At the r²SCAN+rVV10 level, hexagonal Ni2PTe2 [P63/mmc] shows a hyperbolic bandwidth of 0.64 eV and an absorptive part ε_2 of the interband dielectric function averaged from 800 to 2500 nm of 23.
At the r²SCAN+rVV10 level, Ba6As3O2 [I4/mmm] shows a hyperbolic bandwidth of 0.00 eV and an absorptive part ε_2 of the interband dielectric function averaged from 800 to 2500 nm of 3.4.
According to r2SCAN, La2Pd4Al3Si [P-4m2] has a hyperbolic bandwidth of 0.00 eV and an absorptive part ε_2 of the interband dielectric function averaged from 800 to 2500 nm of 41.
At the r2SCAN level, monoclinic Ca2Y3S6 [C2/m] shows a hyperbolic bandwidth of 0.02 eV and an absorptive part ε_2 of the interband dielectric function averaged from 800 to 2500 nm of 0.14.